Crystal & Space group & Method & r2SCAN resistivity of a square wire of width 8 nm at 300 K [μΩ·cm] \\
\hline
orthorhombic Al$_2$Ca$_3$Ge$_2$ & Immm, #71 & r²SCAN & 51.4 \\
cubic OsRe$_3$V$_4$ & Im$\bar{3}$m, #229 & r²SCAN & 30.9 \\
Zr8Re & R-3 & r²SCAN & 149.1 \\
MgNiGe & P4/nmm & r²SCAN & 25.6 \\
ScTi2W2MoC6 & R3m & r²SCAN & 104.6 \\
hexagonal ZrDyB$_4$ & P6/mmm, #191 & r²SCAN & 20.6 \\
hexagonal TlHf$_2$C & P6$_3$/mmc, #194 & r²SCAN & 19.4 \\
orthorhombic Al$_2$Ca$_2$SrGe$_2$ & Immm, #71 & r²SCAN & 45.6 \\
orthorhombic NbScB$_4$ & Immm, #71 & r²SCAN & 30.0 \\
hexagonal SnNb$_2$Sc$_2$C$_3$ & P6$_3$/mmc, #194 & r²SCAN & 33.9 \\
RbAu5 & P6/mmm & r²SCAN & 21.7 \\
Y3SiSe2 & Immm & r²SCAN & 31.6 \\
cubic Au$_2$MgSc & Fm$\bar{3}$m, #225 & r²SCAN & 18.0 \\
cubic Tc$_2$MoHf & Fm$\bar{3}$m, #225 & r²SCAN & 37.6 \\
hexagonal InY$_4$N$_3$ & P6$_3$/mmc, #194 & r²SCAN & 33.8 \\
hexagonal SnTi$_2$Hf$_3$B$_8$ & P$\bar{6}$m2, #187 & r²SCAN & 27.1 \\